Q: What does r2SCAN give for paracostibite (CoSbS)?
A: The Co root mean square displacement (1D RMSD) at 298 K is 0.060 Å, the Sb root mean square displacement (1D RMSD) at 298 K is 0.062 Å and the S root mean square displacement (1D RMSD) at 298 K is 0.064 Å.

Task: estimate the r²SCAN+rVV10 result for Ho(OH)2Cl (P2_1/m, No. 11).
Answer: Ho root mean square displacement (1D RMSD) at 298 K 0.079 Å, O root mean square displacement (1D RMSD) at 298 K 0.088 Å, H root mean square displacement (1D RMSD) at 298 K 0.161 Å and Cl root mean square displacement (1D RMSD) at 298 K 0.106 Å

Task: estimate the r²SCAN+U+rVV10 result for C2H6NiO6 (P21/c).
Answer: Ni root mean square displacement (1D RMSD) at 298 K 0.102 Å, H root mean square displacement (1D RMSD) at 298 K 0.195 Å, C root mean square displacement (1D RMSD) at 298 K 0.126 Å and O root mean square displacement (1D RMSD) at 298 K 0.134 Å

Task: estimate the r2SCAN result for TiPN3 (Amm2, No. 38).
Answer: Ti root mean square displacement (1D RMSD) at 298 K 0.067 Å, P root mean square displacement (1D RMSD) at 298 K 0.060 Å and N root mean square displacement (1D RMSD) at 298 K 0.085 Å

Task: estimate the r²SCAN+U+rVV10 result for CrSiF6·4H2O (P2_1/c, No. 14).
Answer: Cr root mean square displacement (1D RMSD) at 298 K 0.117 Å, H root mean square displacement (1D RMSD) at 298 K 0.198 Å, Si root mean square displacement (1D RMSD) at 298 K 0.110 Å, O root mean square displacement (1D RMSD) at 298 K 0.144 Å and F root mean square displacement (1D RMSD) at 298 K 0.148 Å

Q: What does r2SCAN give for LaMg2Ni9 (R-3m)?
A: The La root mean square displacement (1D RMSD) at 298 K is 0.080 Å, the Mg root mean square displacement (1D RMSD) at 298 K is 0.089 Å and the Ni root mean square displacement (1D RMSD) at 298 K is 0.078 Å.

Task: estimate the r2SCAN result for Y5Si4 (Pnma, No. 62).
Answer: Y root mean square displacement (1D RMSD) at 298 K 0.083 Å and Si root mean square displacement (1D RMSD) at 298 K 0.086 Å

Q: What does r²SCAN+U give for MnZrF6 (R-3)?
A: The Mn root mean square displacement (1D RMSD) at 298 K is 0.102 Å, the Zr root mean square displacement (1D RMSD) at 298 K is 0.096 Å and the F root mean square displacement (1D RMSD) at 298 K is 0.157 Å.

Q: What does r2SCAN give for TaPt2 (Cmcm, No. 63)?
A: The Ta root mean square displacement (1D RMSD) at 298 K is 0.061 Å and the Pt root mean square displacement (1D RMSD) at 298 K is 0.075 Å.

Task: estimate the r2SCAN result for Ca(SCN)2 (C2/c).
Answer: Ca root mean square displacement (1D RMSD) at 298 K 0.118 Å, C root mean square displacement (1D RMSD) at 298 K 0.117 Å, N root mean square displacement (1D RMSD) at 298 K 0.131 Å and S root mean square displacement (1D RMSD) at 298 K 0.142 Å

Task: estimate the r2SCAN result for PrNi2B2C (I4/mmm).
Answer: Pr root mean square displacement (1D RMSD) at 298 K 0.067 Å, Ni root mean square displacement (1D RMSD) at 298 K 0.070 Å, B root mean square displacement (1D RMSD) at 298 K 0.079 Å and C root mean square displacement (1D RMSD) at 298 K 0.074 Å

Q: What does r2SCAN give for orthorhombic LiGaSe2?
A: The Li root mean square displacement (1D RMSD) at 298 K is 0.152 Å, the Ga root mean square displacement (1D RMSD) at 298 K is 0.109 Å and the Se root mean square displacement (1D RMSD) at 298 K is 0.114 Å.

Q: What does r2SCAN give for inverse spinel MgIn2O4 (Imma, No. 74)?
A: The Mg root mean square displacement (1D RMSD) at 298 K is 0.076 Å, the In root mean square displacement (1D RMSD) at 298 K is 0.068 Å and the O root mean square displacement (1D RMSD) at 298 K is 0.077 Å.

Q: What does r²SCAN+rVV10 give for Ca5Sb3 (P6_3/mcm, No. 193)?
A: The Ca root mean square displacement (1D RMSD) at 298 K is 0.121 Å and the Sb root mean square displacement (1D RMSD) at 298 K is 0.097 Å.

Task: estimate the r²SCAN+rVV10 result for In2(N2H6)F8·2H2O (P-1, No. 2).
Answer: N root mean square displacement (1D RMSD) at 298 K 0.119 Å, H root mean square displacement (1D RMSD) at 298 K 0.172 Å, In root mean square displacement (1D RMSD) at 298 K 0.093 Å, O root mean square displacement (1D RMSD) at 298 K 0.126 Å and F root mean square displacement (1D RMSD) at 298 K 0.142 Å

Task: estimate the r²SCAN+rVV10 result for Ba3Mg2Sb4 (C2/m, No. 12).
Answer: Ba root mean square displacement (1D RMSD) at 298 K 0.113 Å, Mg root mean square displacement (1D RMSD) at 298 K 0.115 Å and Sb root mean square displacement (1D RMSD) at 298 K 0.108 Å

Task: estimate the r2SCAN result for ZnF3 (R-3c, No. 167).
Answer: Zn root mean square displacement (1D RMSD) at 298 K 0.082 Å and F root mean square displacement (1D RMSD) at 298 K 0.119 Å

Q: What does r2SCAN give for YGeF7 (P2_1, No. 4)?
A: The Y root mean square displacement (1D RMSD) at 298 K is 0.072 Å, the Ge root mean square displacement (1D RMSD) at 298 K is 0.070 Å and the F root mean square displacement (1D RMSD) at 298 K is 0.119 Å.

Task: estimate the r2SCAN result for SrZn2O3 (Immm, No. 71).
Answer: Sr root mean square displacement (1D RMSD) at 298 K 0.088 Å, Zn root mean square displacement (1D RMSD) at 298 K 0.076 Å and O root mean square displacement (1D RMSD) at 298 K 0.088 Å

Q: What does r²SCAN+U give for Zn2FeRh3O8 (R-3m, No. 166)?
A: The Zn root mean square displacement (1D RMSD) at 298 K is 0.075 Å, the Fe root mean square displacement (1D RMSD) at 298 K is 0.073 Å, the Rh root mean square displacement (1D RMSD) at 298 K is 0.055 Å and the O root mean square displacement (1D RMSD) at 298 K is 0.070 Å.

Q: What does r²SCAN+U give for ordered inverse spinel Mg2MnO4?
A: The Mg root mean square displacement (1D RMSD) at 298 K is 0.069 Å, the Mn root mean square displacement (1D RMSD) at 298 K is 0.054 Å and the O root mean square displacement (1D RMSD) at 298 K is 0.068 Å.

Task: estimate the r2SCAN result for KLiSO4 (P31c).
Answer: K root mean square displacement (1D RMSD) at 298 K 0.139 Å, Li root mean square displacement (1D RMSD) at 298 K 0.128 Å, S root mean square displacement (1D RMSD) at 298 K 0.103 Å and O root mean square displacement (1D RMSD) at 298 K 0.164 Å

Task: estimate the r2SCAN result for Cs2CaH4 (I4/mmm, No. 139).
Answer: Cs root mean square displacement (1D RMSD) at 298 K 0.156 Å, Ca root mean square displacement (1D RMSD) at 298 K 0.122 Å and H root mean square displacement (1D RMSD) at 298 K 0.203 Å

Task: estimate the r2SCAN result for Li5TcO6 (C2/m).
Answer: Li root mean square displacement (1D RMSD) at 298 K 0.116 Å, Tc root mean square displacement (1D RMSD) at 298 K 0.061 Å and O root mean square displacement (1D RMSD) at 298 K 0.077 Å

Task: estimate the r²SCAN+rVV10 result for Cs3OCl (Pnma, No. 62).
Answer: Cs root mean square displacement (1D RMSD) at 298 K 0.166 Å, O root mean square displacement (1D RMSD) at 298 K 0.178 Å and Cl root mean square displacement (1D RMSD) at 298 K 0.177 Å

Task: estimate the r²SCAN+U result for Mg14NiMnO16 (Pmmm, No. 47).
Answer: Mg root mean square displacement (1D RMSD) at 298 K 0.064 Å, Ni root mean square displacement (1D RMSD) at 298 K 0.058 Å, Mn root mean square displacement (1D RMSD) at 298 K 0.061 Å and O root mean square displacement (1D RMSD) at 298 K 0.064 Å

Task: estimate the r²SCAN+rVV10 result for CuSn(NH3)2(OH)6 (P-1, No. 2).
Answer: N root mean square displacement (1D RMSD) at 298 K 0.134 Å, H root mean square displacement (1D RMSD) at 298 K 0.186 Å, Cu root mean square displacement (1D RMSD) at 298 K 0.115 Å, Sn root mean square displacement (1D RMSD) at 298 K 0.095 Å and O root mean square displacement (1D RMSD) at 298 K 0.122 Å

Q: What does r2SCAN give for Pt2CdZn (P4/mmm)?
A: The Pt root mean square displacement (1D RMSD) at 298 K is 0.076 Å, the Cd root mean square displacement (1D RMSD) at 298 K is 0.079 Å and the Zn root mean square displacement (1D RMSD) at 298 K is 0.080 Å.

Task: estimate the r²SCAN+U result for SrV10O15 (Cmce, No. 64).
Answer: Sr root mean square displacement (1D RMSD) at 298 K 0.175 Å, V root mean square displacement (1D RMSD) at 298 K 0.060 Å and O root mean square displacement (1D RMSD) at 298 K 0.070 Å

Task: estimate the r²SCAN+U result for KMn(CO3)F (P-6c2, No. 188).
Answer: K root mean square displacement (1D RMSD) at 298 K 0.132 Å, Mn root mean square displacement (1D RMSD) at 298 K 0.109 Å, C root mean square displacement (1D RMSD) at 298 K 0.101 Å, O root mean square displacement (1D RMSD) at 298 K 0.131 Å and F root mean square displacement (1D RMSD) at 298 K 0.175 Å

Q: What does r2SCAN give for AgInS2 (R-3m, No. 166)?
A: The Ag root mean square displacement (1D RMSD) at 298 K is 0.148 Å, the In root mean square displacement (1D RMSD) at 298 K is 0.100 Å and the S root mean square displacement (1D RMSD) at 298 K is 0.106 Å.

Task: estimate the r2SCAN result for NdAlO3 perovskite (R-3c, No. 167).
Answer: Nd root mean square displacement (1D RMSD) at 298 K 0.063 Å, Al root mean square displacement (1D RMSD) at 298 K 0.054 Å and O root mean square displacement (1D RMSD) at 298 K 0.073 Å